DFT-r2SCAN predicts that ZrRhPd in Cm has a wavelength of the dip in reflectivity of 520 nm and a dip reflectance of 50 %.

DFT-r2SCAN predicts that tetragonal YTiPd6 in #123 has an Y-4d N(EF) per eV per Y atom of 0.22, a Ti-3d N(EF) per eV per Ti atom of 0.59 and a Pd-4d N(EF) per eV per Pd atom of 0.074.